[r²SCAN] cesium auride (Fm-3m, no. 225) (remark: without LO-TO splitting): highest phonon wavenumber at q = 0 (without LO–TO splitting) = 55 cm^-1
[LDA] Cd₂GeSiN₄ (I-4, no. 82) (remark: without LO-TO splitting): highest phonon wavenumber at q = 0 (without LO–TO splitting) = 844 cm^-1
[r²SCAN] ordered Sn₀.₇₅Si₀.₂₅ (Pmma, no. 51) (remark: without LO-TO splitting): highest phonon wavenumber at q = 0 (without LO–TO splitting) = 325 cm^-1
[PET-OMat-S (machine-learned potential)] Pd₃NiSi₂ (P-4m2, no. 115) (remark: without LO-TO splitting): highest phonon wavenumber at q = 0 (without LO–TO splitting) = 352 cm^-1
[GGA-PBEsol] MgSn₂S₂Se (I4/mmm, no. 139) (remark: without LO-TO splitting): highest phonon wavenumber at q = 0 (without LO–TO splitting) = 265 cm^-1
[r²SCAN] orthorhombic cesium lead bromide (Pnma, no. 62), uniaxial strain ∥ [001]: -0.8% (remark: without LO-TO splitting): highest phonon wavenumber at q = 0 (without LO–TO splitting) = 149 cm^-1
[EAM (force field)] Co₂AgAl (P3m1, no. 156) (remark: without LO-TO splitting): highest phonon wavenumber at q = 0 (without LO–TO splitting) = 294 cm^-1
[SevenNet-0 (machine-learned potential)] PbRuF₆ (R-3, no. 148), lattice fixed to that of PbMnF₆ (remark: without LO-TO splitting): highest phonon wavenumber at q = 0 (without LO–TO splitting) = 533 cm^-1
[HSE] Nb₂Mn (I4/mcm, no. 140) (remark: without LO-TO splitting): highest phonon wavenumber at q = 0 (without LO–TO splitting) = 319 cm^-1
[PET-MAD-S 1.6 (machine-learned potential)] CsBi₂F₇ (Cmmm, no. 65), uniaxial strain ∥ [001]: +1.5% (remark: without LO-TO splitting): highest phonon wavenumber at q = 0 (without LO–TO splitting) = 451 cm^-1
[GGA-PBEsol] ordered ZnSe₀.₅Te₀.₅ (I-42d, no. 122) (remark: without LO-TO splitting): highest phonon wavenumber at q = 0 (without LO–TO splitting) = 213 cm^-1
[PET-OMAD-S (machine-learned potential)] TiTaCu₂ (Pmmm, no. 47) (remark: without LO-TO splitting): highest phonon wavenumber at q = 0 (without LO–TO splitting) = 255 cm^-1